Computed values

* (0001) surface of β-Si3N4 with NH2 and NH coverages of 6.0 and 6.0 nm⁻², surface N atom (bonded to H and Si, and to Hf of the adsorbate; accepting an H bond from N, donating an H bond to N; 0.1 Å above the adsorbate-free surface's top heavy atom) beside the adsorbed product of the step N-Hf(C5H5)(NMe2)2* + N2H4 → N-Hf(C5H5)(NMe2)(NHNH2)* + HNMe2 (earlier: HfCp(NMe2)3 binds at N-H and loses NMe2 as HNMe2), surface concentration Γ = 0.67 nm⁻²: HSE06 ΔSCF on r2SCAN+rVV10 geometries (remark: its lab check passed, but had no case like this; the product may have lower forms) N 1s XPS peak position on a binding-energy scale zeroed at the adsorbate-free surface's vacuum level and calibrated with one measured line 400.36 eV, XPS chemical shift of N 1s from the substrate component -0.08 eV
* dehydrated a-SiO2 (strained, exposed Si sites, 1.4 free OH nm⁻²), N atom (bonded to 2 C, and to Si of the surface) of intact adsorbed imidazole, surface concentration Γ = 0.69 nm⁻²: HSE06 ΔSCF on r2SCAN+rVV10 geometries (remark: its lab check passed, but had no case like this; one small patch, and a learned potential made the glass; the surface is metastable, as it has a lower form) N 1s XPS peak position on a binding-energy scale zeroed at the adsorbate-free surface's vacuum level and calibrated with one measured line 407.10 eV